Computed values

monoclinic tetraarsenic trisulfide (P2₁/m, #11) / r2SCAN+rVV10 / net magnetic moment 0.00 μB/atom
rhombohedral LiGa₃SnP₄ (R3m, #160) / r2SCAN+rVV10 / net magnetic moment 0.00 μB/atom